Computed values

Compound  System  Functional  Remark  Result
bare NiSi(010), in the setting Pnma, whose b is the shortest axis  C atom (in C6H18N3Sn; bonded to 3 H and N; one of 6 alike) of reacted Sn(NMe2)4 (split into C6H18N3Sn (on Ni and Si) and C2H6N (on Si)), coverage 0.44 per nm²  PBEsol ΔSCF on r²SCAN+rVV10 geometries  its lab check passed, but had no case like this; the thin slab distorts; the surface is metastable, as it has a lower form; other products may be lower  C 1s binding energy (referenced to the Fermi level, calibrated to one measured line) 285.54 eV
bare amorphous Al₂O₃ substrate  C atom (bonded to H and 2 C) of intact adsorbed acetylacetone (enol), surface concentration Γ = 0.90 nm⁻²  HSE06 ΔSCF on r²SCAN+rVV10 geometries  one small patch, and a learned potential made the glass; at best metastable, as a reacted form is lower  binding energy E_b of the carbon 1s level with respect to the vacuum level of the surface without adsorbates (calibrated to one measured line) 289.80 eV